DFT results

Calculations on trigonal CaI6KSb (11-20) (space group No. 149) (thickness t = 15.7 Å) with HSEsol yield an E_vac − E_VBM of 6.8 eV.
Calculations on a sheet of Mg3Sn5O8 (space group Cmm2) (1 layer) with HSE06+D3 (remark: doubtful) yield an E_vac − E_VBM of 5.5 eV.
With BLYP, we obtain for tetragonal ordered Sr0.8Ca0.2S (100) (space group No. 139) (thickness t = 8.4 Å) an E_vac − E_VBM of 4.0 eV.
With vdW-DF-cx, we obtain for monoclinic Cl2H3Rb5 (010) (space group No. 12) (thickness t = 8.7 Å) (remark: doubtful: the cells may differ in a second way, such as a distortion that only some of them made, so their differences needn't come from the stated change) an E_vac − E_VBM of 3.2 eV.
Calculations on rhombohedral As2BaLi4 (11-20) (space group No. 166) (thickness t = 11.1 Å) with HSE06 yield an E_vac − E_VBM of 4.0 eV.
Calculations on monoclinic BiGaSe3 (010) (space group No. 11) (thickness t = 3.9 Å) with HSE06 yield an E_vac − E_VBM of 6.4 eV.
With r2SCAN, we obtain for orthorhombic Ag2Se3Sn (010) (space group No. 43) (thickness t = 19.2 Å) an E_vac − E_VBM of 5.6 eV.
Calculations on tetragonal LiNa2PSe4 (100) (space group No. 82) (thickness t = 10.7 Å) with HISS yield an E_vac − E_VBM of 6.5 eV.
Calculations on a thin film exposing the (100) face of F6K2NaSc (≈12 Å thick, F → Br substitution at the outermost F sites) with LDA yield an E_vac − E_VBM of 7.6 eV.
With HSE06, we obtain for monoclinic HfO2 (100) (space group No. 14) (thickness t = 15.1 Å) an E_vac − E_VBM of 8.2 eV.
Calculations on cubic Cs2F6GaRb (110) (space group No. 225) (thickness t = 6.5 Å) with HISS yield an E_vac − E_VBM of 9.0 eV.
With PBEsol, we obtain for the (11-20) surface of HgAlSCl (space group P3m1) (5.4 Å film) an E_vac − E_VBM of 6.4 eV.
Calculations on the (001) surface of NiWO4 (space group P21/c) (7.5 Å film) with HSEsol (remark: doubtful: the cell's symmetry or starting geometry may have kept it from a lower structure) yield an E_vac − E_VBM of 7.9 eV.
Calculations on orthorhombic AlLuO3 (001) (space group No. 62) (thickness t = 5.1 Å) with r2SCAN yield an E_vac − E_VBM of 6.0 eV.
Calculations on rhombohedral GeSc2Te (11-20) (space group No. 160) (thickness t = 4.0 Å) with r2SCAN yield an E_vac − E_VBM of 4.1 eV.
With MS0, we obtain for monoclinic ordered PbS0.75Se0.25 (001) (space group No. 11) (thickness t = 11.9 Å) an E_vac − E_VBM of 4.5 eV.
With HISS, we obtain for the neutral point defect V(Se) in a sheet of BrHHfSe (36-atom host supercell) (remark: doubtful) an E_vac − E_VBM of 5.7 eV.
Calculations on a thin film exposing the (010) face of I5InTl4 (film thickness ~10 Å) with PBEsol yield an E_vac − E_VBM of 5.0 eV.
With HSE06, we obtain for rhombohedral F6RhSr (11-20) (space group No. 166) (thickness t = 10.8 Å) an E_vac − E_VBM of 9.2 eV.
With r²SCAN+rVV10, we obtain for a freestanding sheet of monoclinic SSb6Te8 (space group No. 8) (2-layer slab) (remark: doubtful) an E_vac − E_VBM of 5.1 eV.
Calculations on orthorhombic AsGaO4 (110) (space group No. 20) (thickness t = 10.0 Å) with HSE12s yield an E_vac − E_VBM of 9.6 eV.
With HISS, we obtain for a freestanding sheet of monoclinic In2Te5 (space group No. 12) (4-layer slab) an E_vac − E_VBM of 5.4 eV.
With r2SCAN, we obtain for trigonal AgS2Y (11-20) (space group No. 156) (thickness t = 6.0 Å) an E_vac − E_VBM of 5.2 eV.
Calculations on a freestanding sheet of monoclinic PtS6Sn2 (space group No. 12) (1-layer) with LDA yield an E_vac − E_VBM of 6.5 eV.